DFT results

[LDA+U] magnesium zinc telluride (MgZnTe₂) (space group No. 186): harmonic average of the effective mass of holes over crystal directions = 0.287 m_e
[PBE] gallium phosphide, +0.8% (001) biaxial strain: harmonic average of the effective mass of holes over crystal directions = 0.208 m_e, strain energy Es = 1.151 meV atom⁻¹, average in-plane stress (tensile positive) = 1.081 GPa; vs experiment: unstrained GaP (zincblende, F-43m): hole mass 0.5 m_e (300 K)
[LDA] rorisite (CaFCl) (space group No. 129), -3% (001) biaxial strain: harmonic average of the effective mass of holes over crystal directions = 4.983 m_e
[SCAN] K2Te (space group Fm-3m), -1% uniaxial strain along [001] (remark: doubtful): harmonic average of the effective mass of holes over crystal directions = 2.588 m_e
[PBEsol] HfSnS4 (space group I-4): harmonic average of the effective mass of holes over crystal directions = 0.988 m_e, Hill-averaged shear modulus GH = 6.80 GPa, Young's modulus (Voigt–Reuss–Hill average) = 16.97 GPa, c11 = 17.34 GPa, c12 = 2.62 GPa
[LDA] half-Heusler TiNiGe: harmonic average of the effective mass of holes over crystal directions = 0.884 m_e
[AM05] InAlP2 (space group P-4m2): harmonic average of the effective mass of holes over crystal directions = 0.256 m_e
[LAK] ZnTe (space group F-43m), at 1 GPa: harmonic average of the effective mass of holes over crystal directions = 0.237 m_e; vs experiment: ZnTe (zincblende, F-43m) at ambient pressure: hole mass 0.6 m_e
[LDA] anti-CdCl2-type Cs2O (space group R-3m), at 3 GPa: harmonic average of the effective mass of holes over crystal directions = 1.058 m_e
[revPBE+D3(BJ)+SOC] Li3P (space group Fm-3m): harmonic average of the effective mass of holes over crystal directions = 0.405 m_e
[WC] β-cristobalite SiO2 (space group I-42d), -1% uniaxial strain along [001]: harmonic average of the effective mass of holes over crystal directions = 3.140 m_e
[PW91] hafnium tin oxide (HfSnO₄) (space group No. 109): harmonic average of the effective mass of holes over crystal directions = 1.766 m_e
[PBEsol] InAl₂SbAs₂ (space group No. 119): harmonic average of the effective mass of holes over crystal directions = 0.128 m_e, Hill-averaged shear modulus GH = 31.14 GPa, Young's modulus (Voigt–Reuss–Hill average) = 79.58 GPa, c11 = 107.8 GPa, c12 = 26.00 GPa
[PBE] Li2SiN2 (space group I4/mmm), on the lattice of Li2CN2: harmonic average of the effective mass of holes over crystal directions = 1.283 m_e
[PBEsol] AlBN₂ (space group No. 160), (0001) plane strained biaxially by +3%, remaining dimensions unchanged (remark: doubtful): harmonic average of the effective mass of holes over crystal directions = 0.723 m_e
[PBE] B₂NP (space group No. 115): harmonic average of the effective mass of holes over crystal directions = 0.280 m_e